DFT results

DFT (r2SCAN) predicts that CuInPdY (F-43m) has a lowest optical phonon frequency at Γ (imaginary shown as negative) of 75.53 cm⁻¹.
DFT (r2SCAN) predicts that Ga3In2P4Sb (Cm) has a lowest optical phonon frequency at Γ (imaginary shown as negative) of 55.98 cm⁻¹.